According to rVV10, a vanadium dopant on a W site (site 2 of 3) in ReW3S2Se6 (Pm, monoclinic) (on 1 of 6 sublattice sites) has a near-Fermi-level density of states (DOS, window half-width ≈ 0.4 eV) of 0.308 states/eV per atom.

At the HSE06 level, AgYCaSrSe4 (P2/m, monoclinic) shows a VRH shear modulus G of 26.71 GPa, an isotropic Young's modulus in the Voigt–Reuss–Hill (VRH) scheme of 68.81 GPa, an energy of mixing ΔE_mix (reference states: Ca2YAgSe4 and Sr2YAgSe4, both in space group P2/m) of -12.56 meV/atom, a Poisson's ratio (Hill) of 0.288, an aggregate compressional wave velocity VP of 4.216 km s⁻¹ and a polycrystalline transverse sound velocity of 2.300 km s⁻¹.

According to HSE03, an Y(In) center in Ni3Sn-type InTi3 (on 1 of 6 sublattice sites) has a near-Fermi-level density of states (DOS, window half-width ≈ 0.4 eV) of 0.828 states/eV per atom.

At the BLYP level, a (100)-oriented surface of CuAgLa2 (Pmn21, orthorhombic) (thickness t = 4.7 Å) (remark: doubtful: it includes the strain energy of another functional's geometry) shows a surface energy γ of 0.78 J m⁻².